Computed values

PBE0 predicts that Ag₂AlGaTe₄ in #82 (remark: doubtful: it includes the strain energy of another functional's geometry) has an excess enthalpy over a mechanical mixture of I-42d AgGaTe₂ and I-42d AgAlTe₂ of 0.700 meV atom⁻¹.